When the (110) surface of ordered Zr0.5Ti1.5As [I4mm] is calculated with r2SCAN meta-GGA, the surface energy per unit area is 1.75 J/m².
We ran r2SCAN+rVV10 on the (0001) surface of Zn3WO6 [R3] and found that its surface energy per unit area is 0.95 J/m².
When the (001) surface of Mn3Pt7 [C2/m] is calculated with r2SCAN meta-GGA, the surface energy per unit area is 2.08 J/m².
We ran r2SCAN meta-GGA on the (11-21) surface of Rb2In4O7 [P-31m] and found that its surface energy per unit area is 0.94 J/m².